Simulation summary

Si2CN4 (Aea2), As substitutional on Si (As(Si)) by r2SCAN meta-GGA (remark: this charge state isn't settled) -> Bader charge on As for defect charge state q = -3 0.54 e
Ge, As interstitial (As(i)) by r2SCAN meta-GGA -> Bader charge on As for defect charge state q = +1 -0.34 e, Bader charge on As for defect charge state q = 0 -0.40 e, Bader charge on As for defect charge state q = -1 -0.55 e